r2SCAN predicts that HgAu₂F₈ [P4/mcc] has a field gradient Vzz (F) of 22.0 ×10²¹ V/m² and a field gradient's asymmetry (F) of 0.23.
r2SCAN+rVV10 gives LaSe2 [P21/c] an electron density of states mass of 0.41 m_e, an effective density of conduction states at 300 K of 6.7e+18 per cm³, a distance to the next conduction band of 0.76 eV, a hole mass of 0.24 m_e, a hole density of states mass of 1.9 m_e and an effective density of valence states at 300 K of 6.4e+19 per cm³.